Computed values

Compound & Space group & Case & Method & Remark & Result \\
\hline
gas-phase dissociative ionization e⁻ + OMCTS → C8H23O4Si4⁺ (SMILES [CH2][Si]1(C)O[Si](C)(C)O[Si](C)(C)O[Si](C)(C)O1) (rearranged) + H + 2 e⁻ & - & parent molecule: octamethylcyclotetrasiloxane & ωB97M-V//ωB97X-D3(BJ) & not checked against measurements & thermochemical threshold energy at 0 K 9.55 eV \\
wurtzite AlN & - & native N interstitial (N_i), charge +1, Cs symmetry, local vibrational mode: the only one, mainly a stretch of N-N & r2SCAN meta-GGA & - & harmonic wavenumber 1499 cm-1; harmonic wavenumber (¹⁵N in place of ¹⁴N at the defect's N) 1473 cm-1; harmonic wavenumber (¹⁵N in place of ¹⁴N at an N 1.27 Å from the defect's N) 1475 cm-1 \\
O vacancy near the amorphous ZrO2/amorphous SiO2 interface & - & 2.7 Å into the amorphous ZrO2 from interface 1, total charge +1, reaction: H in the O vacancy → the vacancy + H on a nearby anion & HISS + transition-state theory with a kT/h prefactor & one path at one site in one model; not checked against measurements & log10 of the zero-point-corrected forward rate per second (at 125 °C) -26.2; log10 of the zero-point-corrected forward rate per second (at 400 °C) -10.0 \\
β-Si3N4 & - & Si vacancy defect (VSi), in its lowest form at each charge & r2SCAN meta-GGA & the supercell may bias an open shell's anisotropy; not checked against measurements & lowest principal value of the elastic dipole (positive if it expands the crystal) (charge 0) -10.2 eV; middle principal value of the elastic dipole (positive if it expands the crystal) (charge 0) 1.0 eV; highest principal value of the elastic dipole (positive if it expands the crystal) (charge 0) 3.2 eV \\
c-BN & - & vacancy-O pair (VN–ON), in its lowest form at each charge & DD-r²SCAN & the pair may not be bound; not checked against measurements & transition level above valence band (+2/0) 3.49 eV; pressure coefficient of the transition level's height above the valence band (+2/0) -2 meV/GPa; pressure coefficient of the transition level's depth below the conduction band (+2/0) 6 meV/GPa \\
amorphous SiO2 with 4.1 OH per nm² & - & reaction O-H* + Hf(OtBu)4 → O-Hf(OtBu)3* + tBuOH (Hf(OtBu)4 = tetrakis(tert-butoxo)hafnium) at a full inhibitor layer of bis(dimethylamino)dimethylsilane (bound by SiMe2(NMe2)2 + H* → SiC4H12N* + C2H7N; 2.1 per nm²), 1.45 nm² cell, gas at 10 Pa & transition-state theory on optB88-vdW//r²SCAN+rVV10 & not checked against measurements; crowded by its periodic images; one patch of a glass that a learned potential made; the slab has a lower form; with estimated vibrations & Arrhenius activation energy of the reaction from the adsorbed state (250 °C) 1.56 eV; log10 of the rate constant of the reaction from the adsorbed state in s⁻¹ (250 °C) -4.2 \\
EtOH adsorbed on a free sheet of graphene & - & coverage 0.77 per nm², intact & r²SCAN+rVV10 & - & adsorption energy (negative if bound) -0.29 eV \\
product complex of the gas-phase reaction Mo(N(CH3)2)4 + HOSiH2OSiH2OH → Mo(OSiH2OSiH2OH)(N(CH3)2)3 + HN(CH3)2 & - & singlet; second reactant: a molecular model of a pair of neighbouring silanols; surface modeled: silica & ωB97M-V//ωB97X-D3(BJ) & not checked against measurements & enthalpy at 298 K relative to the separated reactants -102.8 kJ/mol \\
reaction Al(Me-amd)(CH3)* → Al(CH3)* + Me-amd* on Al-terminated RuAl(100) & - & Me-amd: N,N'-dimethylacetamidinate & RPBE//rev-vdW-DF2 & - & activation barrier from the adsorbed reactant 0.45 eV \\
isolated Se⁰–Sb⁰ atom pair & - & lowest electronic state found, relative to the separate atoms & scalar-relativistic ωB97M-V & not checked against measurements & interaction energy (0.7 Å apart) 856.3 eV; interaction energy (0.8 Å apart) 522.6 eV; interaction energy (0.9 Å apart) 319.9 eV; interaction energy (1 Å apart) 200.3 eV; interaction energy (1.1 Å apart) 128.9 eV; interaction energy (1.2 Å apart) 84.57 eV \\
bare Ru(0001) & - & reaction [C4H9N]H* + HfCp(NMe2)3 → [C4H9N]Hf(C5H5)(NMe2)2* + HNMe2 (HfCp(NMe2)3 = (cyclopentadienyl)tris(dimethylamido)hafnium) at a full inhibitor layer of butylamine (bound by BuNH2 → C4H10N* + ½ H2; 2.5 per nm²), 1.57 nm² cell & r²SCAN+rVV10 & not checked against measurements; the separated products may be too high & reaction energy (from the separated reactants to the separated products) 0.35 eV \\
hafnium silicide (HfSi) & Pnma, No. 62 & 0.2 at.% excess Si & PBEsol + transition-state theory with r²SCAN vibrations & the same calculation in r2SCAN missed its lab check on diffusion in compounds; a lower path may exist & Arrhenius activation energy at 300 °C of the net-transport (not tracer) diffusivity of whole formula units (along a) 4.59 eV; log10 of the net-transport (not tracer) diffusivity of whole formula units in cm²/s at 100 °C (along a) -65.3; log10 of the net-transport (not tracer) diffusivity of whole formula units in cm²/s at 300 °C (along a) -43.9; log10 of the net-transport (not tracer) diffusivity of whole formula units in cm²/s at 400 °C (along a) -37.8 \\